Calculated properties

- CuSbF4 (space group Cmmm): LDA (remark: doubtful) density of states within about 0.2 eV of the Fermi energy 0.457 states/eV per atom
- Ti2MoFe (space group P2/m): EAM (force field) (remark: doubtful: it relaxed to a cell whose proportions differ from the given one's by over 8%) V/N 15 Å^3/atom
- ordered Cs0.6Rb0.4Br0.4I0.6 (space group I4/mmm): PBE V/N 50 Å^3/atom
- AlB3N4 (space group Imm2): GFN1-xTB (tight binding) (remark: doubtful: it relaxed to a cell whose proportions differ from the given one's by over 8%) conduction-band effective mass 1.39 m₀
- ordered CsCl0.5I0.5 (space group R-3m): LDA compression modulus 16 GPa
- Cs3BrI2 (space group P4/mmm), (001) in-plane biaxial strain of +0.5%: LAK conduction-band effective mass 0.50 m₀
- cubic calcium zirconium oxide: LAK calculated electronic band gap 4.0 eV
- AsSbI6, 2D sheet: r²SCAN electron affinity χ 4.0 eV
- C49 TiSi2 (space group Cmcm): PBEsol density of states within about 0.2 eV of the Fermi energy 0.273 states/eV per atom
- AgInSn (space group Cm), (010) in-plane biaxial strain of +2%: revPBE density of states within about 0.2 eV of the Fermi energy 0.456 states/eV per atom
- Nb2TiTaO8 (space group Pmmm): PET-OMat-S (machine-learned potential) (remark: without LO-TO splitting) highest Γ-point phonon frequency 724 cm-1
- gallium(III) nitride: PBEsol elastic Debye temperature θD 616.2 K [lab value: Debye temperature 600 K (wurtzite)]
- LaRhGe3 (space group I4mm): PBE density of states within about 0.2 eV of the Fermi energy 0.312 states/eV per atom
- ordered InTe0.25Se0.5S0.25, 2D sheet: LDA a-axis lattice constant 3.979 angstrom, lattice constant b 6.852 angstrom, average nearest-neighbor distance 2.591 angstrom, geometric thickness (center to center of the outermost atoms) 5.510 angstrom
- Hg3SSe2 (space group I-4m2): PBEsol (remark: without LO-TO splitting) highest Γ-point phonon frequency 230 cm-1
- CaPd (space group Pm-3m), on the lattice of CaHg: r²SCAN density of states within about 0.2 eV of the Fermi energy 0.380 states/eV per atom
- AgCu2In (space group P3m1): MACE-MPA-0 (machine-learned potential) single-crystal elastic constant C44 21.39 GPa, νH 0.410, isotropic aggregate VP 3.337 km s⁻¹, transverse sound velocity vt of the polycrystalline aggregate 1.304 km s⁻¹, elastic Debye temperature θD 171.4 K
- ordered Hf0.5Zr0.25Ti0.25O2 (space group P2): r²SCAN ΔEf -3.7 eV atom⁻¹
- Mg3Zn4O7 (space group R3m): SevenNet-l3i5 (machine-learned potential) single-crystal elastic constant C44 36.18 GPa, νH 0.348, isotropic aggregate VP 6.507 km s⁻¹, transverse sound velocity vt of the polycrystalline aggregate 3.138 km s⁻¹, elastic Debye temperature θD 454.3 K
- ordered GeS0.75Se1.25 (space group C2), +2% (001) biaxial strain, out-of-plane dimension fixed: PBE0@PBE calculated minimum vertical band gap 3.453 eV
- YCuZn (space group Imm2): PET-OMat-S (machine-learned potential) frequency of the lowest Γ-point optical mode (negative values denote imaginary frequencies) 66.11 cm-1
- MgZn2O3 (space group P3m1): WC (remark: doubtful) hole effective mass (harmonic mean over directions) 0.616 m₀
- ordered Hf0.25Zr0.75O2 (space group Pmmm), P = 6 GPa: PET-MAD-S 1.6 (machine-learned potential) V/N 11 Å^3/atom
- Ga6P5As (space group P-4m2): PBEsol (remark: doubtful) conduction-band effective mass 0.37 m₀